First-principles data

* orthorhombic LaBi2Sb2(100) in Cmcm, 9.0 Å thin film: DFT (PBEsol) near-Fermi-level density of states (DOS, window half-width ≈ 0.2 eV) 0.609 states/eV per atom